At the r2SCAN+rVV10 level, the reaction Si-Si + H2O → Si-OH + H-Si of one molecule with one Si-Si bond in Si52N56H16 supercell representing Si-rich amorphous SiN:H with 13 at% H (at one 2.34 Å bond picked as typical, with the attacked Si bonded to 3 N and 1 Si, and the leaving Si to 2 N and 2 Si at angles of 98°, 118° and 121° to the bond, with the molecule beside it, before it reacts) (remark: the glass is a bond-switching model) shows a Bader charge of the attacked Si of 2.13 e, a Bader charge of the leaving Si of 1.78 e, a Bader charge of the molecule's O of -1.27 e and a Bader charge of the transferred H of 0.61 e.